Calculated properties

1. magnesium zinc aluminum oxide MgZnAl$_4$O$_8$ (F$\bar{4}$3m): DFT-PBEsol a 8.102 Å, density ρ 4.067 g/cm3, mean NN distance 1.923 Å, average distance from Al to its 6 nearest neighbors 1.920 Å
2. L11 PtCu (R$\bar{3}$m): DFT-PBE a 2.734 Å, c lattice constant 12.98 Å, density ρ 15.34 g/cm3, mean NN distance 2.678 Å, closest atom–atom distance 2.678 Å [observed: a = 2.7, c = 12.9 Å (L1_1 (rhombohedral, ordered)); PtCu (hongshiite, R-3m): density = 15.75 g/cm³]
3. calcium aluminum silicide CaAl$_2$Si$_2$ (P$\bar{3}$m1), Ga substitutional on Si, 25% Ga: DFT-PBEsol a 4.120 Å, c lattice constant 7.160 Å, relative change in volume per atom 1.758 %
4. Mg$_2$GeSiN$_4$ (Pc), Sb substitutional on Si, 1 in 4: DFT-PBE a 5.192 Å, unit cell dimension b 6.602 Å, c lattice constant 5.571 Å, avg. dopant–NN distance (4 neighbors) 2.101 Å, relative change in volume per atom 4.414 %